Compound	System	Theory	Remark	E_ads (negative if bound) [eV]
Co(CO)3(NO)/Si-terminated CoSi2(111) with an Co precoverage of 2.7 nm⁻²	1.12 nm² cell	rev-vdW-DF2	this method missed its lab check on clean surfaces; an adsorbed state may be short-lived; it may split as it lands	-2.02